r2SCAN with spin-orbit coupling gives wurtzite zinc telluride a single-axis share of the spin texture at the conduction band minimum in r²SCAN of 50 % and a r2SCAN VBM valley splitting of 0.000 meV.
r2SCAN with spin-orbit coupling gives ZnInGaTe4 (zinc indium gallium telluride) (I-4) a single-axis share of the spin texture at the conduction band minimum in r²SCAN of 50 % and a r2SCAN VBM valley splitting of 0.000 meV.
r2SCAN with spin-orbit coupling predicts that Bi2InPSe3 (R3m) has a single-axis share of the spin texture at the conduction band minimum in r²SCAN of 50 %, a CBM spin splitting (r2SCAN) of 282 meV, a r2SCAN spin splitting at the valence band maximum of 133 meV, an αR (CBM, r2SCAN) of 2.55 eV Å and a r2SCAN VBM valley splitting of 0.000 meV.
r2SCAN with spin-orbit coupling predicts that sulvanite Cu3NbTe4 (P-43m) has a single-axis share of the spin texture at the conduction band minimum in r²SCAN of 50 %, a CBM spin splitting (r2SCAN) of 2 meV, a r2SCAN spin splitting at the valence band maximum of 2 meV, a r²SCAN valence-band split-off gap Δso of 0.261 eV and a linear spin-splitting coefficient at the conduction band minimum (r2SCAN) of 0.11 eV Å.
r2SCAN with spin-orbit coupling gives Pb2InS2Cl (P3m1) a single-axis share of the spin texture at the conduction band minimum in r²SCAN of 76 %, a CBM spin splitting (r2SCAN) of 45 meV, a r2SCAN share of the spin texture along one axis near the VBM of 50 %, a r2SCAN spin splitting at the valence band maximum of 0.000 meV and an αR (CBM, r2SCAN) of 1.06 eV Å.
r2SCAN with spin-orbit coupling gives HgInAlS4 (mercury indium aluminum sulfide) (I-4) a single-axis share of the spin texture at the conduction band minimum in r²SCAN of 50 %, a CBM spin splitting (r2SCAN) of 0.000 meV, a r2SCAN share of the spin texture along one axis near the VBM of 95 %, a r2SCAN spin splitting at the valence band maximum of 8 meV and a linear spin-splitting coefficient at the conduction band minimum (r2SCAN) of 0.06 eV Å.